Simulation summary

* tetragonal Li-Sr-Bi compound LiSrBi(100) surface in No. 129, 9.6 Å thick film: PBEsol+D3 electron affinity χ 2.99 eV
* MgCd2ZnTe4 in R3m, Sb substituting for Te (next to 1 Cd and 3 Zn), 1 in 16: r²SCAN+rVV10 energy of substitution 1.71 eV
* rhombohedral lithium tantalum oxide (Li$_{7}$TaO$_{6}$) in No. 146, substitutional Re impurity at the Ta site, 1 out of 4: HSEsol calculated max. energy gap near E$_{F}$ 2.187 eV, calculated highest occupied to lowest unoccupied eigenvalue gap 1.679 eV, total magnetization of the cell 2 Bohr magnetons, largest atomic spin magnetic moment 1.109 Bohr magnetons
* hexagonal Co-Pt compound CoPt$_{2}$(10$\bar{1}$0) surface in No. 189, 18.9 Å thick film: HISS total magnetic moment per atom 1.01 Bohr magnetons per atom
* orthorhombic barium tungsten oxide (Ba$_{2}$WO$_{5}$) in No. 62, substitutional P impurity at the O site (site 3 of 4), 1 out of 20: SOGGA (remark: doubtful: the moment doesn't fit the electron count, so bands are partly filled on this k-mesh) total magnetization of the cell 0.502 Bohr magnetons, largest atomic spin magnetic moment 0.155 Bohr magnetons
* cubic Ba-Au-Ga compound BaAuGa(001) surface in No. 198, 10.4 Å thick film: r2SCAN DOS within ~0.2 eV of E$_{F}$ 0.569 states/eV per atom
* rhombohedral platinum nickel silicide (Pt$_{2}$NiSi$_{4}$) in No. 166, (11$\bar{2}$0) surface, 7.5 Å thick film: r2SCAN DOS within ~0.2 eV of E$_{F}$ 0.406 states/eV per atom
* AlB2-type HfB$_{2}$ in No. 191, substitutional Br impurity at the B site, 1 out of 16: r2SCAN (remark: doubtful: the cell, or its vacuum, may be too small for this result) DOS within ~0.4 eV of E$_{F}$ 0.180 states/eV per atom